Calculated properties

Task: estimate the HSE result for orthorhombic CsAsCl2F2 (#63).
Answer: calculated band gap E_g 5.47 eV